Computed values

compound & case & theory & remark & thermochemical threshold energy at 0 K [eV] \\
\hline
gas-phase ion-pair formation e⁻ + Sn(NEtMe)3 → Sn(NEtMe)2⁻ + NEtMe⁺ (rearranged) + e⁻ & - & ωB97M-V//ωB97X-D3(BJ) & not checked against measurements & 5.48 \\
the gas-phase dissociative ionization e⁻ + FeCpH → FeCp⁺ + H + 2 e⁻ & - & r2SCAN-D4//ωB97X-D3(BJ) & not checked against measurements & 9.76 \\
the gas-phase dissociative ionization e⁻ + Rh(CO)3(NO) → Rh(CO)3⁺ + NO + 2 e⁻ & - & B2GP-PLYP-D3(BJ)//ωB97X-D3(BJ) & not checked against measurements & 9.94 \\
the gas-phase ion-pair formation e⁻ + GaCl2(OiPr) → GaCl2⁻ + OiPr⁺ (rearranged) + e⁻ & - & PBE0-D3(BJ)//ωB97X-D3(BJ) & not checked against measurements & 6.20 \\
gas-phase dissociative ionization e⁻ + AlCl2(OMe) → AlCl(OMe)⁺ + Cl + 2 e⁻ & - & PBE0-D3(BJ)//ωB97X-D3(BJ) & not checked against measurements & 12.33 \\
gas-phase ion-pair formation e⁻ + AlH3(py) → AlH3⁻ + pyridine⁺ + e⁻ & py: pyridine & B2GP-PLYP-D3(BJ)//ωB97X-D3(BJ) & not checked against measurements & 10.12 \\
gas-phase dissociative ionization e⁻ + tfac → CH3C(O)CHCO + CF3⁺ + 2 e⁻ & parent molecule: the neutral radical of the trifluoroacetylacetonato ligand & r2SCAN-D4//ωB97X-D3(BJ) & not checked against measurements & 10.22 \\
dissociative (e,2e) reaction of gas-phase TeO$_{2}$Br leading to neutral TeOBr and the O⁺ ion & - & PBE0-D3(BJ)//ωB97X-D3(BJ) & not checked against measurements & 16.20 \\
dissociative electron capture by gaseous BH$_{2}$(NH$_{3}$) to form the BH$_{2}$⁻ anion and neutral NH$_{3}$ & - & r2SCAN-D4//ωB97X-D3(BJ) & not checked against measurements; a ground state's spin is unsure & 0.92 \\
the gas-phase dissociative electron attachment e⁻ + ReO3Me → ReO2Me + O⁻ & - & PBE0-D3(BJ)//ωB97X-D3(BJ) & not checked against measurements & 5.17 \\
the gas-phase dissociative ionization e⁻ + Al(CH2tBu)Cl2 → AlCl2⁺ + CH2tBu + 2 e⁻ & - & B2GP-PLYP-D3(BJ)//ωB97X-D3(BJ) & not checked against measurements & 11.20 \\
gas-phase dissociative ionization e⁻ + SnMe(OH) → SnMe⁺ + OH + 2 e⁻ & - & ωB97M-V//ωB97X-D3(BJ) & not checked against measurements & 10.64 \\
gas-phase reaction e + AlH$_{2}$(SiH$_{3}$) → SiH$_{3}$⁺ + AlH$_{2}$ + 2e & - & CCSD(T)//ωB97X-D3(BJ) & not checked against measurements & 11.07 \\
gas-phase reaction e + Mo(C$_{2}$H$_{4}$)(CO)$_{2}$ → CO⁺ + Mo(C$_{2}$H$_{4}$)(CO) + 2e & - & CCSD(T)//ωB97X-D3(BJ) & not checked against measurements; some of this molecule's thresholds have a large triples correction; a ground state's spin is unsure & 16.18 \\
gas-phase dissociative ionization e⁻ + Mo(NtBu)Me → MoMe + NtBu⁺ (rearranged) + 2 e⁻ & - & r2SCAN-D4//ωB97X-D3(BJ) & not checked against measurements & 9.95 \\
gas-phase electron–RuOI collision process yielding the RuO⁺ fragment ion, a neutral I atom and 2 free electrons & - & CCSD(T)//ωB97X-D3(BJ) & not checked against measurements; some of this molecule's thresholds have a large triples correction; includes a large, rough spin-orbit shift; a ground state's spin is unsure; spin-contaminated & 11.04 \\
H⁻ formation from gaseous HfHF$_{3}$ by electron-induced ion-pair dissociation, leaving HfF$_{3}$⁺ & - & r2SCAN-D4//ωB97X-D3(BJ) & not checked against measurements & 10.66 \\
gas-phase dissociative ionization e⁻ + GeCl(OEt) → GeCl + OEt⁺ (rearranged) + 2 e⁻ & - & PBE0-D3(BJ)//ωB97X-D3(BJ) & not checked against measurements & 10.14 \\
gas-phase ion-pair formation e⁻ + n-Si4H10 → SiH3SiH2SiH2⁺ + SiH3⁻ + e⁻ & parent molecule: tetrasilane & B2GP-PLYP-D3(BJ)//ωB97X-D3(BJ) & not checked against measurements & 8.73 \\
dissociative electron capture by gaseous BHCl$_{2}$ to give BCl$_{2}$ + H⁻ & - & PBE0-D3(BJ)//ωB97X-D3(BJ) & not checked against measurements & 3.69 \\
gas-phase dissociative ionization e⁻ + SiMe3(Me-amd) → SiMe2(Me-amd) + CH3⁺ + 2 e⁻ & Me-amd: N,N'-dimethylacetamidinato & ωB97M-V//ωB97X-D3(BJ) & not checked against measurements & 13.33 \\
gas-phase ion-pair formation e⁻ + Hdmpd → CH3C(CH)CH3⁺ (rearranged) + CH3CCH2⁻ + e⁻ & parent molecule: 2,4-dimethyl-1,3-pentadiene & ωB97M-V//ωB97X-D3(BJ) & not checked against measurements & 11.00 \\
the gas-phase dissociative ionization e⁻ + CCl2I2 → CCl2I + I⁺ + 2 e⁻ & - & PBE0-D3(BJ)//ωB97X-D3(BJ) & - & 11.87 \\
gas-phase dissociative electron attachment e⁻ + GaMe2(O2CH) → GaMe(O2CH) + CH3⁻ & - & CCSD(T)//ωB97X-D3(BJ) & not checked against measurements & 3.33 \\
gas-phase dissociative ionization e⁻ + SbH2(OEt) → SbH2⁺ + OEt + 2 e⁻ & - & B2GP-PLYP-D3(BJ)//ωB97X-D3(BJ) & not checked against measurements; a structure keeps a stray imaginary mode & 11.37 \\
dissociative attachment process e + RuH$_{4}$ → H + RuH$_{3}$⁻ in the gas phase & - & r2SCAN-D4//ωB97X-D3(BJ) & not checked against measurements; a ground state's spin is unsure & 1.88 \\
dissociative attachment process e + AsOF$_{3}$ → O + AsF$_{3}$⁻ in the gas phase & - & B2GP-PLYP-D3(BJ)//ωB97X-D3(BJ) & not checked against measurements & 2.10 \\
dissociative attachment of a free electron to an isolated AuS molecule to form Au⁻ and S & - & CCSD(T)//ωB97X-D3(BJ) & not checked against measurements; includes a large, rough spin-orbit shift & 0.38 \\
gas-phase ion-pair formation e⁻ + PdH(acac) → Pd(acac)⁺ + H⁻ + e⁻ & acac: acetylacetonato & B2GP-PLYP-D3(BJ)//ωB97X-D3(BJ) & not checked against measurements & 9.23 \\
the gas-phase dissociative ionization e⁻ + Hf(MeCp) → Hf + MeCp⁺ + 2 e⁻ & - & CCSD(T)//ωB97X-D3(BJ) & not checked against measurements; spin-contaminated; an atom's spin-orbit lowering may be too small; a ground state's spin is unsure & 12.42 \\
the gas-phase dissociative electron attachment e⁻ + SnMe3(dmp) → SnMe2(dmp)⁻ (rearranged) + CH3 & dmp: 3-dimethylaminopropyl & ωB97M-V//ωB97X-D3(BJ) & not checked against measurements & 1.42 \\
the gas-phase dissociative electron attachment e⁻ + GeOF2 → GeF2⁻ + O & - & B2GP-PLYP-D3(BJ)//ωB97X-D3(BJ) & not checked against measurements & 2.22 \\